Simulation summary

Formula	Symmetry	Case	Theory	Remark	Result
carbon	Fd-3m	substitutional magnesium dopant (MgC)	HSE06	-	maximum stable charge state, q_max 1 e; lowest value of q among the stable charge states -2 e
alpha-germanium selenide	-	interstitial chromium atom (Cr_i)	DD-RSH-CAM	a lower state may be missing; a further charge may be stable; this method missed its lab check	maximum stable charge state, q_max 2 e; lowest value of q among the stable charge states 0.00 e
2H-molybdenum disulfide	-	interstitial silicon atom (Si_i)	DD-RSH-CAM	a lower state may be missing; a further charge may be stable; this method missed its lab check	maximum stable charge state, q_max 2 e; lowest value of q among the stable charge states -2 e
GeSi3	P-4m2	Mo on Si's site, an ordered alloy, on the 1c site with 4 Si neighbours at a mean 2.36 Å	HSE06	a charge may not be stable; this method missed its lab check	maximum stable charge state, q_max 0.00 e; lowest value of q among the stable charge states -1 e
zinc-blende ZnSe	F-43m	Ga on Zn's site	HSE06	a further charge may be stable; this method missed its lab check	maximum stable charge state, q_max 1 e; lowest value of q among the stable charge states 0.00 e
B4 zinc oxide	-	K substituting for Zn	DD-RSH-CAM	a lower state may be missing; a further charge may be stable; this method missed its lab check	maximum stable charge state, q_max 1 e; lowest value of q among the stable charge states -1 e
indium gallium zinc oxide	R3m	substitutional boron on the gallium site (BGa)	r2SCAN with HSE06 band edges	-	maximum stable charge state, q_max 2 e; lowest value of q among the stable charge states 0.00 e
germanium	-	substitutional chlorine dopant (ClGe)	DD-RSH-CAM	this method missed its lab check	maximum stable charge state, q_max 1 e; lowest value of q among the stable charge states -1 e
gallium phosphide	-	interstitial titanium atom (Ti_i)	DD-RSH-CAM	a lower state may be missing; a charge may not be stable; this method missed its lab check	maximum stable charge state, q_max 3 e
aluminum nitride	-	substitutional zinc on the aluminum site (ZnAl)	r2SCAN with HSE06 band edges	a further charge may be stable; this method missed its lab check	maximum stable charge state, q_max 0.00 e; lowest value of q among the stable charge states -1 e
ferroelectric LiTaO3	R3c	In on Li's site	DD-RSH-CAM	a further charge may be stable	maximum stable charge state, q_max 2 e; lowest value of q among the stable charge states 0.00 e
alpha-arsenic telluride	-	substitutional antimony on the tellurium site (SbTe), Wyckoff position 4i, 3-fold coordinated by As, average bond length 2.82 Å	HSE06	a charge may not be stable; a further charge may be stable; this method missed its lab check	maximum stable charge state, q_max 1 e; lowest value of q among the stable charge states -1 e
In3AlAs4	P-43m	interstitial Mo, an ordered alloy	HSE06	a lower state may be missing; a charge may not be stable; a further charge may be stable; this method missed its lab check	maximum stable charge state, q_max 3 e
cristobalite-like germanium diselenide	I-42d	substitutional tin on the selenium site (SnSe)	HSE06	-	maximum stable charge state, q_max 2 e; lowest value of q among the stable charge states -2 e
alpha-Al2O3	R-3c	Ba on Al's site	DD-RSH-CAM	a charge may not be stable; a lower state may be missing; a further charge may be stable; this method missed its lab check	maximum stable charge state, q_max 3 e
zinc-blende aluminum phosphide	-	substitutional magnesium on the aluminum site (MgAl)	r2SCAN with HSE06 band edges	a further charge may be stable; this method missed its lab check	maximum stable charge state, q_max 0.00 e; lowest value of q among the stable charge states -1 e
zinc-blende InP	F-43m	H on P's site	HSE06	-	maximum stable charge state, q_max 2 e; lowest value of q among the stable charge states 0.00 e
zinc-blende Ge0.5Si0.5	F-43m	substitutional oxygen on the germanium site (OGe)	r2SCAN with HSE06 band edges	a further charge may be stable	maximum stable charge state, q_max 0.00 e; lowest value of q among the stable charge states -1 e
2H-molybdenum diselenide	-	substitutional tin on the molybdenum site (SnMo)	r2SCAN+rVV10 with HSE06 band edges	-	maximum stable charge state, q_max 1 e; lowest value of q among the stable charge states -2 e
monoclinic ZrO2	P21/c	Co on Zr's site	DD-RSH-CAM	the carriers may be the host's own; a charge may not be stable; a further charge may be stable; this method missed its lab check	maximum stable charge state, q_max 3 e
silicon	-	substitutional silver dopant (AgSi)	DD-RSH-CAM	-	maximum stable charge state, q_max 1 e; lowest value of q among the stable charge states -1 e
Al3YN4	Cm	substitutional carbon on the aluminum site (CAl), ordered alloy, Wyckoff position 2a, coordinated by 4 N at an average distance of 1.96 Å	r2SCAN with HSE06 band edges	a further charge may be stable; this method missed its lab check	maximum stable charge state, q_max 1 e; lowest value of q among the stable charge states -1 e
zinc-blende AlAs	F-43m	Ca on Al's site	DD-RSH-CAM	this method missed its lab check	maximum stable charge state, q_max 1 e; lowest value of q among the stable charge states -1 e
α-quartz silica	P3221	substitutional rhenium on the silicon site (ReSi)	HSE06	a further charge may be stable	maximum stable charge state, q_max 2 e
ordered In0.125Al0.875N	Cm	substitutional yttrium on the indium site (YIn), alloy with an ordered atomic arrangement	DD-RSH-CAM	a charge may not be stable	maximum stable charge state, q_max 2 e
hexagonal cadmium sulfide	-	substitutional tantalum on the cadmium site (TaCd)	HSE06	a further charge may be stable	maximum stable charge state, q_max 3 e; lowest value of q among the stable charge states 0.00 e
anosovite-type tantalum(V) nitride	-	interstitial aluminum atom (Al_i)	DD-RSH-CAM	a further charge may be stable; a lower state may be missing; this method missed its lab check	maximum stable charge state, q_max 3 e; lowest value of q among the stable charge states 0.00 e
indium nitride	-	interstitial sodium atom (Na_i)	r2SCAN with HSE06 band edges	a lower state may be missing; this method missed its lab check	maximum stable charge state, q_max 1 e; lowest value of q among the stable charge states 0.00 e
α-gallium oxide	-	substitutional chlorine on the oxygen site (ClO)	HSE06	this method missed its lab check	maximum stable charge state, q_max 1 e; lowest value of q among the stable charge states 0.00 e
zinc-blende silicon carbide	-	substitutional rhodium on the silicon site (RhSi)	DD-RSH-CAM	a lower state may be missing; a further charge may be stable	maximum stable charge state, q_max 1 e; lowest value of q among the stable charge states -1 e
alpha-quartz GeO2	P3121	interstitial Li	DD-RSH-CAM	a lower state may be missing; a further charge may be stable; this method missed its lab check	maximum stable charge state, q_max 1 e; lowest value of q among the stable charge states 0.00 e
zinc-blende InAs	F-43m	Rh on In's site	r2SCAN+rVV10 with HSE06 band edges	a lower state may be missing; a further charge may be stable; this method missed its lab check	maximum stable charge state, q_max 1 e; lowest value of q among the stable charge states 0.00 e